First-principles data

Rb2Pm2NpS6 (C2/m) by r²SCAN+rVV10 → hole effective mass along b 2.8 m0, hole effective mass along the a axis 8.0 m0
ZrTaRu2 (Fm-3m) by DFT-r2SCAN → average Bader charge of Zr 1.59 e, average Bader charge of Ta 1.07 e, average Bader charge of Ru -1.33 e